DFT results

(100)-oriented Pt2Ni5 surface [C2/m], d_slab = 11.9 Å by GGA-PBEsol → surface formation energy 2.70 J m⁻²
BaAuCu [P-6m2], point defect Cd_Au, 1 out of 8 by r2SCAN+SOC (remark: doubtful) → near-Fermi-level density of states (DOS, window half-width ≈ 0.4 eV) 0.439 states/eV per atom
(100)-oriented Ca4BiTe2I surface [I4/mmm], d_slab = 15.8 Å by GGA-PBEsol → conduction band minimum below the vacuum level 3.01 eV
BaZn3Al4 [P4/mmm], point defect Si_Al, 1 out of 16 by optB88-vdW (remark: doubtful: it includes the strain energy of another functional's geometry) → substitutional energy 0.49 eV
half-Heusler NiMnSb, point defect V_Mn^0, calculated in a cell of 24 atoms by r²SCAN → near-Fermi-level density of states (DOS, window half-width ≈ 0.4 eV) 0.427 states/eV per atom, spin polarization P close to the Fermi level 23.40 %, total spin magnetic moment of the cell 27.34 Bohr magnetons, highest spin moment of any atom 3.939 Bohr magnetons
Cu6BiSbTe8 [Amm2] by AM05 → near-Fermi-level density of states (DOS, window half-width ≈ 0.4 eV) 0.467 states/eV per atom
In7Sn3 [P63mc], point defect Pb_In (6-fold site), 1 out of 28 by GGA-PBEsol → near-Fermi-level density of states (DOS, window half-width ≈ 0.4 eV) 0.510 states/eV per atom
SrPd2InSi [P4/nmm] by r2SCAN+D3(BJ) → near-Fermi-level density of states (DOS, window half-width ≈ 0.4 eV) 0.505 states/eV per atom